DFT (PBEsol) run on V2CS (P63/mmc), Zr substituting for V, 1 in 16 finished: density of states within about 0.4 eV of the Fermi level = 0.683 states/eV per atom
HSE06 hybrid DFT run on tetragonal Au-Ag-In compound AuAgIn (I4mm, #107), Mg substitutional on In (Mg_{In}), with 20% magnesium finished: density of states within about 0.4 eV of the Fermi level = 0.251 states/eV per atom